Q: What does PBEsol on r2SCAN+rVV10 geometries give for an unsupported (100) nanosheet comprising 6 cationic layers of orthorhombic Pbcn-ZrO2 (O exchanged for NH on both surfaces at 1 per 29 Å² each, indexed to lattice parameters 5.0, 5.6 and 5.2 Å) (remark: not checked against measurements; the Pbcn crystal isn't quite a minimum; the bare film is only metastable; it may have no barrier to the lower form; only metastable)?
A: The energy change from the bare film (per O replaced by NH, taking up NH3 and giving off H2O, negative if favorable) is 0.801 eV.

Q: What does one-shot HSE06 on r2SCAN+rVV10 orbitals and geometries give for a slab model of the orthorhombic Pca21 HfO2 (011) surface (free-standing, 8 cation layers) (c as the polar axis, 3 O removed from each side per 37 Å² cell, 2 F added for every O removed) (remark: not checked against measurements; includes the effect of the field from its faces' net charge; the bare film is only metastable)?
A: The energy change from the bare film (per O replaced by 2 F, taking up HF and giving off H2O, negative if favorable) is -1.872 eV.

Task: estimate the LDA on r2SCAN+rVV10 geometries result for a freestanding (0001)-oriented film of wurtzite ZnO (P63mc, 6 cation layers thick) (2×2 slab, F⁻ on the positive side and H⁺ on the negative side, each at a coverage of 4 per 36 Å²) (remark: not checked against measurements; the relaxation didn't fully converge; unsure, as the film's gap is nearly or fully closed in r2SCAN+rVV10; without spin, though a triplet is lower in r2SCAN+rVV10; includes the effect of the field from its faces' net charge; the bare film is only metastable).
Answer: energy change from the bare film (per pair of charges put on the faces, taking up HF, negative if favorable) -0.859 eV

Task: estimate the one-shot HSE06 on r2SCAN+rVV10 orbitals and geometries result for a slab model of the orthorhombic Pca21 Hf0.5Zr0.5O2 (011) surface (free-standing, 8 cation layers) (spontaneous polarization along c, Hf/Zr/Hf/Zr plane sequence, top and bottom surfaces each with 3 HCl added per 37 Å²) (remark: not checked against measurements; includes the effect of the field from its faces' net charge; the bare film is only metastable; it may have no barrier to the lower form; only metastable).
Answer: energy change from the bare film (per HCl taken up, negative if favorable) -1.283 eV